1. NdPd2Ag5 (I4/mmm): PBEsol energy of formation -0.30 eV per atom